* hexagonal WC [P-6m2, #187], Ge impurity, Δμ_i ≤ 0 and vacancy E_f ≥ 0 as the only bounds on the rich limits, no limits from other compounds: optB86b-vdW on r2SCAN geometries (remark: the same calculation in r2SCAN missed its lab check) activation energy for W-vacancy-mediated diffusion at equilibrium under W-rich conditions, referenced to the most stable site 10.58 eV, activation energy for C-vacancy-mediated diffusion at equilibrium under W-rich conditions, referenced to the most stable site 5.50 eV, activation energy for W-vacancy-mediated diffusion at equilibrium under C-rich conditions, referenced to the most stable site 9.11 eV, activation energy for C-vacancy-mediated diffusion at equilibrium under C-rich conditions, referenced to the most stable site 5.99 eV